Calculated properties

Calculations on monoclinic PbZn₃TeSSe₂ (Cm, no. 8) with PBEsol+D3 (remark: doubtful: the cell and its end members may not have kept one structure) yield an energy of mixing from PbZn3S2Se2 and PbZn3Te2Se2 in the Cmm2 structure of -6.038 meV/atom.